Simulation summary

At the PBE level, Ag6GeMoS8 (Pm) (remark: doubtful) shows a direction-averaged hole mass mh (harmonic mean) of 0.761 mₑ.